First-principles data

When marcasite rhodium dinitride (+1.6% strain applied along the [010] axis) is calculated with PET-OMat-S (machine-learned potential), the total energy per atom referenced to zero strain is 4.111 meV/atom and the longitudinal stress in uniaxial tension (+) or compression (−) is 8.475 GPa.
When NaTaI6 [C2/m] ((010) biaxial strain, ε = -1%) is calculated with rev-vdW-DF2, the total energy per atom referenced to zero strain is 0.852 meV/atom and the average of the two in-plane principal stresses (tension taken as positive) is -0.335 GPa.
When Na2Al2As3 [P2_1/c] ((010) biaxial strain, ε = +1.2%) is calculated with r²SCAN, the total energy per atom referenced to zero strain is 1.618 meV/atom and the average of the two in-plane principal stresses (tension taken as positive) is 0.927 GPa.
We ran GGA-PBEsol on Ge2SeTe [Cm] ((001) biaxial strain, ε = +3%) and found that its total energy per atom referenced to zero strain is 9.321 meV/atom and its average of the two in-plane principal stresses (tension taken as positive) is 2.020 GPa.
We ran PET-OMat-S+D3(BJ) (machine-learned potential) on Cr2S3Se [P3m1] (+0.5% biaxial strain in the (0001) plane) and found that its total energy per atom referenced to zero strain is 0.599 meV/atom and its average of the two in-plane principal stresses (tension taken as positive) is 1.192 GPa.
We ran MACE-MPA-0 (machine-learned potential) on MoPdNi2Ge2 [P4mm] ([110]–[001] shear strain: +1.8%) and found that its total energy per atom referenced to zero strain is 0.865 meV/atom and its shear stress component is 1.121 GPa.
We ran SevenNet-l3i5 (machine-learned potential) on InAl5As3P3 [P3m1] (-0.75% strain applied along the [11-20] axis) and found that its total energy per atom referenced to zero strain is 0.360 meV/atom and its longitudinal stress in uniaxial tension (+) or compression (−) is -0.673 GPa.
When B20 cobalt monogermanide (under biaxial strain of +1.5% in the (111) plane, other dimensions fixed) is calculated with optPBE-vdW, the total energy per atom referenced to zero strain is 5.205 meV/atom and the average of the two in-plane principal stresses (tension taken as positive) is 4.351 GPa.
We ran GGA-PBEsol on MgHg3S4 [R3m] ((0001) biaxial strain, ε = +2.4%) and found that its total energy per atom referenced to zero strain is 8.624 meV/atom and its average of the two in-plane principal stresses (tension taken as positive) is 2.327 GPa.
When In7PAs4Sb2 [R3m] ((10-10) biaxial strain, ε = +4.5%) is calculated with PET-OMat-S (machine-learned potential), the total energy per atom referenced to zero strain is 30.86 meV/atom and the average of the two in-plane principal stresses (tension taken as positive) is 3.348 GPa.
When Fe2Pd5 [C2/c] (-2.4% strain applied along the [010] axis) is calculated with EAM (force field), the total energy per atom referenced to zero strain is 4.123 meV/atom and the longitudinal stress in uniaxial tension (+) or compression (−) is -3.894 GPa.
We ran MACE-MPA-0 (machine-learned potential) on Ga2B5N6P [R3m] (+2% biaxial strain in the (0001) plane, other dimensions held) and found that its total energy per atom referenced to zero strain is 10.78 meV/atom and its average of the two in-plane principal stresses (tension taken as positive) is 10.29 GPa.
We ran rev-vdW-DF2 on WMo2Se6 [P-6m2] ((0001) biaxial strain, ε = -1.5%) and found that its total energy per atom referenced to zero strain is 6.661 meV/atom and its average of the two in-plane principal stresses (tension taken as positive) is -3.335 GPa.
When Ga4Al3SbAs6 [R3m] (+0.75% shear strain between [11-20] and [0001]) is calculated with SG4, the total energy per atom referenced to zero strain is 0.136 meV/atom and the shear stress component is 0.245 GPa.
We ran PET-OMat-S (machine-learned potential) on RuCoNi2 [Imm2] (+1.5% uniaxial strain along [001]) and found that its total energy per atom referenced to zero strain is 1.905 meV/atom and its longitudinal stress in uniaxial tension (+) or compression (−) is 3.481 GPa.
When InAlO3 [R3c] ((10-10) biaxial strain, ε = -2%) is calculated with r²SCAN, the total energy per atom referenced to zero strain is 8.919 meV/atom and the average of the two in-plane principal stresses (tension taken as positive) is -7.159 GPa.
When Cs2KSnOF5 [I4mm] (-1.6% strain applied along the [110] axis) is calculated with GGA-PBEsol, the total energy per atom referenced to zero strain is 1.096 meV/atom and the longitudinal stress in uniaxial tension (+) or compression (−) is -1.096 GPa.
When Ruddlesden-Popper Sr2TiO4 [I4/mmm] (+4.5% uniaxial strain along [110]) is calculated with GGA-PBEsol, the total energy per atom referenced to zero strain is 15.76 meV/atom and the longitudinal stress in uniaxial tension (+) or compression (−) is 8.340 GPa.
When K2CuAuCl6 [I4/mmm] ((001) biaxial strain, ε = +1%) is calculated with SevenNet-0 (machine-learned potential), the total energy per atom referenced to zero strain is 0.366 meV/atom and the average of the two in-plane principal stresses (tension taken as positive) is 0.195 GPa.
When ScTiPd6 [P4/mmm] ((001) biaxial strain, ε = -1%) is calculated with r²SCAN, the total energy per atom referenced to zero strain is 1.829 meV/atom and the average of the two in-plane principal stresses (tension taken as positive) is -2.119 GPa.
When divanadium pentoxide [Pbam] ([010]–[001] shear strain: +4.5%) is calculated with PET-OMAD-S (machine-learned potential), the total energy per atom referenced to zero strain is 2.898 meV/atom and the shear stress component is 1.459 GPa.
When InGaAl8As4P6 [Pm] ((001) biaxial strain, ε = +1.5%) is calculated with GFN1-xTB (tight binding), the total energy per atom referenced to zero strain is 3.846 meV/atom and the average of the two in-plane principal stresses (tension taken as positive) is 1.868 GPa.
We ran MACE-MPA-0 (machine-learned potential) on Ti4SnSiC2 [P-6m2] (-1% strain applied along the [11-20] axis) and found that its total energy per atom referenced to zero strain is 1.054 meV/atom and its longitudinal stress in uniaxial tension (+) or compression (−) is -2.448 GPa.
We ran MS-PBEl on Ag6GeSO8 [I4_1/amd] (under biaxial strain of +1% in the (001) plane, other dimensions fixed) and found that its total energy per atom referenced to zero strain is 0.733 meV/atom and its average of the two in-plane principal stresses (tension taken as positive) is 1.289 GPa.